Simulation summary

amorphous InGaZnO4 of low density (5.24 g/cm³), O atom (bonded to 1 In, 1 Ga and 1 Zn; 3.87 Å from the defect) at an O vacancy holding two H (charge +2; as one H on metal and a hydroxyl; the missing O was bonded to 2 Ga and 1 Zn; nearest metals Ga at 1.9 Å, Ga at 1.9 Å, Zn at 2.6 Å, In at 3.6 Å and Ga at 3.8 Å) | r2SCAN meta-GGA (remark: not checked against measurements; a learned potential made the glass; without the cell's charged background, about 0.2 eV higher per unit of positive charge; with the core hole its sign may differ) | O 1s binding energy shift in the initial-state approximation, relative to the O mean in the pristine film: 0.22 eV | initial-state oxygen 1s core-electron binding energy minus that of the same atom without the defect: 0.21 eV